Simulation summary

* GaSr3HO4 (No. 140): r2SCAN shifted to the HSE06 gap no(589 nm) 1.88, index of refraction along c at a wavelength of 589 nm 1.90
* monoclinic W2DyKO8: r2SCAN shifted to the HSE06 gap refractive index n for 589 nm light polarised at 64° to the c axis 2.07, refractive index n at 23° from [100] (λ = 589 nm) 2.12, refractive index along the b axis at 589 nm 2.12
* KCmSiS4 (P21): r2SCAN+rVV10 shifted to the HSE06 gap RI at 589 nm (close to the ab-plane normal) 2.21, refractive index along the b axis at 589 nm 2.26, refractive index n at 5° from [100] (λ = 589 nm) 2.32
* AuSb2Xe2F12 (No. 2): r2SCAN+rVV10 shifted to the HSE06 gap refractive index at 589 nm for light polarized at 38° to b 1.60, n(589 nm) nearly ⊥ bc 1.68, refractive index n for 589 nm light polarised at 35° to the c axis 1.94